Task: estimate the r²SCAN result for the (130) surface of Sc5Rh2Ga4 [Pbam].
Answer: work function 3.68 eV

Q: What does r²SCAN give for the (013) facet of Pd2In [Pnma, orthorhombic]?
A: The work function is 4.63 eV.

Q: What does r²SCAN give for the (105) facet of ThCr2Si2-type ScCo2Si2 (nonmagnetic calculation)?
A: The work function is 4.18 eV.

Task: estimate the r²SCAN result for the (11-2) surface of Ti5Ta2Nb5 [C2/m].
Answer: work function 3.63 eV

Task: estimate the r²SCAN result for the (01-1) facet of Li3Cu8 [P-1, triclinic].
Answer: work function 3.08 eV

Task: estimate the r²SCAN result for the (110) facet of Zr2CoNi [Fm-3m, cubic].
Answer: work function 3.80 eV

Task: estimate the r2SCAN+rVV10 result for the (411) facet of Mg5Pd3 [I4/mcm, tetragonal].
Answer: work function 3.79 eV

Task: estimate the r²SCAN result for the (221) facet of Zr3Sn2 [P4/mbm, tetragonal].
Answer: work function 4.14 eV